DFT results

At the r2SCAN+SOC level, Zr2Ga6C (Fm-3m) (lattice parameters set to Ti2Ga6C values) shows a mean density of states in a window of roughly ±0.2 eV centred on EF of 0.552 states/eV per atom.
At the PBEsol level, FeCoPdNi (Pmmm) shows a mean density of states in a window of roughly ±0.2 eV centred on EF of 0.746 states/eV per atom, a mean carrier speed at the Fermi energy of 3.537 10⁵ m/s, a spin polarization around the Fermi energy of -57.94 % and a largest single-site spin moment (m_max) of 2.835 μ_B.
According to r2SCAN+rVV10, Pt2SSeTe2 (Pm) (biaxially strained by -1% in the (001) plane) has a mean density of states in a window of roughly ±0.2 eV centred on EF of 0.273 states/eV per atom, an energy difference ΔE with respect to the unstrained lattice of 1.486 meV atom⁻¹ and an average in-plane normal stress (+ tensile, − compressive) of -1.087 GPa.
According to PBE, LaRhGe3 (I4mm) (ε_biax = +2% in the (001) plane, all other strains zero) has a mean density of states in a window of roughly ±0.2 eV centred on EF of 0.369 states/eV per atom, an energy difference ΔE with respect to the unstrained lattice of 10.38 meV atom⁻¹ and an average in-plane normal stress (+ tensile, − compressive) of 4.013 GPa.
At the rev-vdW-DF2 level, InPtAgGa (F-43m) (lattice parameters set to MgPtAgGa values) shows a mean density of states in a window of roughly ±0.2 eV centred on EF of 0.293 states/eV per atom and a mean carrier speed at the Fermi energy of 7.476 10⁵ m/s.
At the r2SCAN+rVV10 level, VSe2 (vanadium diselenide) (P-3m1) shows a mean density of states in a window of roughly ±0.2 eV centred on EF of 0.432 states/eV per atom, a mean carrier speed at the Fermi energy of 2.597 10⁵ m/s, a spin polarization around the Fermi energy of 49.59 % and a largest single-site spin moment (m_max) of 1.195 μ_B.
At the LDA level, Ta2WRu (P4/mmm) (-3% uniaxial strain along [110]) shows a mean density of states in a window of roughly ±0.2 eV centred on EF of 0.442 states/eV per atom.
According to PBEsol, Ti2TaNbN4 (R3m) has a mean density of states in a window of roughly ±0.2 eV centred on EF of 0.427 states/eV per atom.
At the BLYP level, HfWO4 (Cmmm) (biaxially strained by -0.5% in the (001) plane) shows a mean density of states in a window of roughly ±0.2 eV centred on EF of 0.829 states/eV per atom, an energy difference ΔE with respect to the unstrained lattice of 0.695 meV atom⁻¹ and an average in-plane normal stress (+ tensile, − compressive) of -1.537 GPa.
According to PBE+D3(BJ), GeSiSb2Cl2 (Pmm2) (remark: doubtful) has a mean density of states in a window of roughly ±0.2 eV centred on EF of 0.403 states/eV per atom.
According to r2SCAN, TiNbWC3 (P3m1) has a mean density of states in a window of roughly ±0.2 eV centred on EF of 0.361 states/eV per atom.
At the r2SCAN level, a two-dimensional crystal of CrTe2 (chromium ditelluride) (remark: not the ground state) shows a mean density of states in a window of roughly ±0.2 eV centred on EF of 0.393 states/eV per atom, a spin polarization around the Fermi energy of 50.22 % and a largest single-site spin moment (m_max) of 2.986 μ_B.
According to PBE, AuAg2Pd3 (Amm2) has a mean density of states in a window of roughly ±0.2 eV centred on EF of 0.475 states/eV per atom.
At the PBEsol level, β1-trinickel silicide (external pressure of 10 GPa) (remark: doubtful) shows a mean density of states in a window of roughly ±0.2 eV centred on EF of 0.430 states/eV per atom.
At the PBEsol level, MgCuO2 (Cmme) shows a mean density of states in a window of roughly ±0.2 eV centred on EF of 0.260 states/eV per atom and an energy per atom referenced to the P21/m structure of -68.68 meV atom⁻¹.
At the PBEsol level, a two-dimensional crystal of TiSeS (remark: doubtful) shows a mean density of states in a window of roughly ±0.2 eV centred on EF of 0.197 states/eV per atom.